DFT results

HSE12s run on Sr₂TiO₃F₂(100) slab [P4/nmm], 5.6 Å slab (remark: doubtful: it includes the strain energy of another functional's geometry) finished: surface energy γ = 0.79 J m-2
r²SCAN+rVV10 run on Ga₃Al₂N₂P₃ [Cm], neutral vacant Ga site (Va(Ga)) (site 2 of 3), 30-atom supercell, referenced to the pure elements finished: formation energy = 4.73 eV
r2SCAN run on Fe3PtNi12 [Pmmm], neutral Ni-on-Fe antisite (site 1 of 2), 32-atom cell finished: DOS near E_F (about ±0.4 eV) = 0.831 states/eV per atom, electron spin polarization in an energy window around E_F = -64.74 %, total spin magnetic moment of the cell = 34.28 Bohr magnetons, largest on-site spin moment = 3.197 Bohr magnetons
PET-OMat-S (machine-learned potential) run on VNbO₄ [P4̄2₁m] finished: K_0 = 194 GPa
vdW-DF3-opt1 run on InAlTe₃ [R3m], sheet, layer number N = 1 finished: heat of formation = -0.23 eV/atom
r2SCAN run on CsRbK₂Na₄Se₄ [I4mm] finished: calculated VBM–CBM gap = 2.58 eV
r2SCAN run on HfTi₃Zn₄ [P4/mmm], neutral vacant Hf site (Va(Hf)), 32-atom supercell (remark: doubtful: the moment doesn't fit the electron count, so bands are partly filled on this k-mesh) finished: total spin magnetic moment of the cell = 0.955 Bohr magnetons, largest on-site spin moment = 0.662 Bohr magnetons
HSE06 run on In5PAs3Sb [C2] finished: calculated widest band gap in the vicinity of the Fermi level = 0.315 eV, calculated energy separation between the highest filled and lowest empty states = 0.315 eV
r2SCAN run on Si4Ge3Sn [Amm2], neutral Si vacancy (next to 4 Si), 32-atom cell finished: mean radial shift ⟨Δr⟩ of the defect's first neighbours (negative if inward) = -0.625 Å, maximum host-atom displacement = 2.453 Å
HSE06 run on Mo₄TeS₇ [R3m] finished: calculated VBM–CBM gap = 1.47 eV
HSEsol+SOC run on MgPd₂Zn [P4/mmm] finished: DOS near E_F (about ±0.4 eV) = 0.183 states/eV per atom
MACE-MPA-0 (machine-learned potential) run on Sc₅SiSe₅ [C2/m] finished: volume per atom = 22.1 Å³ per atom
HSE12s run on Ti₂SnN(112̄0) slab [R3m], 4.6 Å slab finished: workfunction = 3.52 eV
SevenNet-l3i5 (machine-learned potential) run on LaPTe [Pnma] finished: Hill-averaged shear modulus G_H = 22.01 GPa, Young's modulus (Voigt–Reuss–Hill average) = 58.10 GPa, ν_VRH = 0.320, longitudinal acoustic velocity (polycrystalline average) = 3.755 km s⁻¹, transverse elastic wave velocity in the polycrystal = 1.933 km s⁻¹, elastic Debye temperature θ_D = 212.3 K
HSE06 run on K2PtC6N6 [P-31m], Ge substituting for C, 1 in 18 finished: unit cell dimension a = 7.451 Å, unit-cell parameter c = 6.864 Å, mean shortest interatomic distance from the doping site = 1.626 Å, ΔV_atom/V_atom = 1.892 %
EAM (force field) run on Fe3Co5Pt [Imm2] finished: Hill-averaged shear modulus G_H = 41.19 GPa, Young's modulus (Voigt–Reuss–Hill average) = 114.2 GPa, frequency of the highest optical mode at Γ in the computed cell = 272.0 1/cm, ν_VRH = 0.386, longitudinal acoustic velocity (polycrystalline average) = 4.583 km s⁻¹, transverse elastic wave velocity in the polycrystal = 1.972 km s⁻¹